First-principles data

Na2HPO3 [P21/c] was studied in r2SCAN, where its formation energy per atom equals -2.00 eV per atom. Experiment gives Na2HPO3 (phase not stated) a formation enthalpy of -336.8 kcal/mol (298 K).
Ba8AuBi5 [I-4] was studied in r2SCAN+rVV10, where its formation energy per atom equals -1.14 eV per atom.